Calculated properties

TiPdAl5 in P4/mmm; DFT (r2SCAN); magnitude of CQ(Pd): 37.6 MHz; highest-frequency Pd NQR line: 11.3 MHz
Cu2Au6Zn in P4_2/mnm; DFT (r2SCAN); magnitude of CQ(Zn): 5.39 MHz; highest-frequency Zn NQR line: 1.53 MHz
ScGaSi in Cmcm; DFT (r2SCAN); magnitude of CQ(Ga): 11.8 MHz; highest-frequency Ga NQR line: 6.64 MHz; Si-site Vzz: -3.63 ×10²¹ V/m²; ηQ(Si): 0.88
Cs2NaSbS4 in Fddd; r²SCAN+rVV10; magnitude of CQ(Na): 1.48 MHz; highest-frequency Na NQR line: 0.775 MHz; Sb-site Vzz: 1.78 ×10²¹ V/m²; ηQ(Sb): 0.98; magnitude of CQ(Sb): 23.4 MHz; highest-frequency Sb NQR line: 6.20 MHz
Rb2KCdH5 in I4/mcm; DFT (r2SCAN); magnitude of CQ(K): 1.61 MHz; highest-frequency K NQR line: 0.807 MHz; Cd-site Vzz: -2.12 ×10²¹ V/m²; ηQ(Cd): 0.00
EuThPd2 in P21/m; DFT (r2SCAN); magnitude of CQ(Th): 754 MHz; highest-frequency Th NQR line: 213 MHz
NaLiPuS3 in P2_1/m; DFT (r2SCAN); magnitude of CQ(Li): 0.065 MHz; highest-frequency Li NQR line: 0.033 MHz
C6H4ClIO2S in P2_1/c; r²SCAN+rVV10; magnitude of CQ(I): 1976 MHz; highest-frequency I NQR line: 590 MHz; Cl-site Vzz: 33.0 ×10²¹ V/m²; ηQ(Cl): 0.11; magnitude of CQ(Cl): 65.1 MHz; highest-frequency Cl NQR line: 32.6 MHz
ZrTaGa in P4/nmm; DFT (r2SCAN); magnitude of CQ(Ta): 677 MHz; highest-frequency Ta NQR line: 145 MHz; Ga-site Vzz: -3.30 ×10²¹ V/m²; ηQ(Ga): 0.00; magnitude of CQ(Ga): 13.7 MHz; highest-frequency Ga NQR line: 6.83 MHz
MgZr2Co2 in P4/mbm; DFT (r2SCAN); magnitude of CQ(Zr): 22.0 MHz; highest-frequency Zr NQR line: 6.46 MHz; Co-site Vzz: 3.43 ×10²¹ V/m²; ηQ(Co): 0.03; magnitude of CQ(Co): 34.9 MHz; highest-frequency Co NQR line: 7.47 MHz
CsSrTiI6 in P1; r²SCAN+U+rVV10; magnitude of CQ(Sr): 13.6 MHz; highest-frequency Sr NQR line: 2.26 MHz; Ti-site Vzz: 7.86 ×10²¹ V/m²; ηQ(Ti): 0.05; magnitude of CQ(Ti): 46.9 MHz; highest-frequency Ti NQR line: 10.1 MHz
Ca2ZnBiSb in Cmc2_1; r²SCAN+rVV10; magnitude of CQ(Bi): 352 MHz; highest-frequency Bi NQR line: 58.4 MHz; Sb-site Vzz: 15.6 ×10²¹ V/m²; ηQ(Sb): 0.80; magnitude of CQ(Sb): 205 MHz; highest-frequency Sb NQR line: 56.1 MHz
CsCuO in Cmcm; r²SCAN+rVV10; magnitude of CQ(Cu): 48.9 MHz; highest-frequency Cu NQR line: 24.5 MHz; O-site Vzz: -6.38 ×10²¹ V/m²; ηQ(O): 0.26; magnitude of CQ(O): 3.95 MHz; highest-frequency O NQR line: 1.17 MHz
Au2InBi in Pmmn; DFT (r2SCAN); magnitude of CQ(Bi): 139 MHz; highest-frequency Bi NQR line: 23.1 MHz
SrPdZn in Pnma; DFT (r2SCAN); magnitude of CQ(Pd): 82.1 MHz; highest-frequency Pd NQR line: 22.7 MHz; Zn-site Vzz: 2.86 ×10²¹ V/m²; ηQ(Zn): 0.33; magnitude of CQ(Zn): 8.45 MHz; highest-frequency Zn NQR line: 2.48 MHz
SrIn2Sn2 in P-3m1; DFT (r2SCAN); magnitude of CQ(In): 57.5 MHz; highest-frequency In NQR line: 9.58 MHz; Sn-site Vzz: -2.79 ×10²¹ V/m²; ηQ(Sn): 0.00
BaBeH4 in P42/nmc; DFT (r2SCAN); magnitude of CQ(Be): 0.033 MHz; highest-frequency Be NQR line: 0.016 MHz; H-site Vzz: 0.76 ×10²¹ V/m²; ηQ(H): 0.03; magnitude of CQ(H): 0.053 MHz; highest-frequency H NQR line: 0.040 MHz
BaZnSi3O8 in P-1; DFT (r2SCAN); magnitude of CQ(Zn): 13.8 MHz; highest-frequency Zn NQR line: 3.73 MHz
Sc4MgZnAl2 in R-3m; DFT (r2SCAN); magnitude of CQ(Zn): 2.22 MHz; highest-frequency Zn NQR line: 0.666 MHz; Al-site Vzz: 0.17 ×10²¹ V/m²; ηQ(Al): 0.00; magnitude of CQ(Al): 0.598 MHz; highest-frequency Al NQR line: 0.179 MHz
Sr2CaSnH2 in Cmcm; r²SCAN+rVV10; magnitude of CQ(Ca): 1.78 MHz; highest-frequency Ca NQR line: 0.353 MHz; Sn-site Vzz: -6.15 ×10²¹ V/m²; ηQ(Sn): 0.60; H-site Vzz: -0.056 ×10²¹ V/m²; ηQ(H): 0.39
KPdNpTe3 in P2_1/m; r²SCAN+rVV10; magnitude of CQ(Pd): 158 MHz; highest-frequency Pd NQR line: 41.8 MHz
KAg3HfS4 in P-43m; r²SCAN+rVV10; magnitude of CQ(S): 9.67 MHz; highest-frequency S NQR line: 4.83 MHz
Rb2KCdF5 in Immm; DFT (r2SCAN); magnitude of CQ(K): 2.11 MHz; highest-frequency K NQR line: 1.16 MHz; Cd-site Vzz: 0.98 ×10²¹ V/m²; ηQ(Cd): 0.42
Cs2Na2B10O17 in C2/c; DFT (r2SCAN); magnitude of CQ(Na): 3.29 MHz; highest-frequency Na NQR line: 1.79 MHz